At the PET-OMat-S (machine-learned potential) level, tetragonal Al4SrY [No. 119] shows a volume of 24.9 Å³/atom. At the optB88-vdW level, monoclinic AgCoS2 [No. 12] shows a volume of 17.4 Å³/atom.